Compound	System	Theory	Remark	Surface energy [J/m²]
(10-10) surface of α (corundum, R-3c) Ga2O3	bare, lowest termination found	r²SCAN+rVV10	not checked against measurements	2.03